Simulation summary

r²SCAN+rVV10 predicts that CH2 adsorbed on bare Ge(100), with buckled dimers (p(2×2)) (coverage 0.78 per nm², intact) (remark: at best metastable, as a reacted form is lower in r2SCAN+rVV10) has a shortest bond from adsorbate C to surface Ge of 1.91 Å and a largest change in C-H bond length on adsorption of 0.011 Å.

r²SCAN+rVV10 gives CO2 on clean Si0.5Ge0.5(100)-p(2×2) with buckled dimers (molecularly adsorbed at 0.82 per nm²) (remark: one random arrangement of the alloy) a shortest bond from adsorbate C to surface Ge of 2.08 Å, a shortest bond from adsorbate O to surface Si of 1.73 Å and a largest change in C-O bond length on adsorption of 0.211 Å.